First-principles data

InNbS2 (P63/mmc) was studied in r²SCAN, where its volume-normalized absorption cross section of a small nanosphere in water (400–700 nm) equals 11 μm²/μm³ and its volume-normalized absorption cross section of a small nanosphere in water (700–1350 nm) equals 6.4 μm²/μm³.
Within r2SCAN+rVV10 shifted to the HSE06 gap, CmPoBr (P4/nmm) is found to have an ordinary refractive index at 589 nm of 3.94 and a refractive index n in the crystallographic c direction at λ = 589 nm of 3.56.
Within r²SCAN, CeAl4C4 (I4/m) is found to have an aluminum electric field gradient (V_zz) of 2.91 ×10²¹ V/m², an EFG asymmetry parameter η at the Al site of 0.60, an Al NQCC (absolute value) of 10.3 MHz, a highest ν_NQR(Al) of 2.91 MHz, a carbon electric field gradient (V_zz) of 0.74 ×10²¹ V/m² and an EFG asymmetry parameter η at the C site of 0.25.
Within r²SCAN, Mg4AuIn (Pmmm) is found to have a mean Bader basin volume V_Bader of Mg of 8.4 Å3, a mean Bader basin volume V_Bader of Au of 48.9 Å3 and a mean Bader basin volume V_Bader of In of 50.8 Å3.
Within r2SCAN+U, LiCrGe2O6 pyroxene is found to have a mean Bader basin volume V_Bader of Li of 3.2 Å3, a mean Bader basin volume V_Bader of Cr of 7.8 Å3, a mean Bader basin volume V_Bader of Ge of 7.5 Å3 and a mean Bader basin volume V_Bader of O of 13.7 Å3.
Within r²SCAN, Ba2Ag2In (P4/mbm) is found to have a minimum Ag–Ag interatomic distance of 2.81 Å, a Ba–Ag nearest-neighbor distance of 3.29 Å and an Ag–In nearest-neighbor distance of 3.40 Å.
Hf2TiC3 (Pnma) was studied in r²SCAN, where its resistivity–mean free path product along the worst axis equals 32.7 ×10⁻¹⁶ Ω m².
Within HSE06, KCoInCl6 (C2) is found to have a calculated E_g^dir of 4.50 eV.
TlBiCo2Cl8 (R-3) was studied in r2SCAN+U+rVV10, where its mean atomic volume equals 26 Å³/atom.
Within r2SCAN+rVV10, AuBrF6 (P21) is found to have an E(VB) − E(VB−1) of 0.14 eV.
MgNi4Sb (F-43m) was studied in r²SCAN, where its mean atomic volume equals 13 Å³/atom.
Within r2SCAN+SOC, Tl3Cd2MnF9 (P-3m1) is found to have a magnetic anisotropy constant K of 0.0088 MJ/m³ and an anisotropy energy E_ani of 0.014 meV per magnetic atom.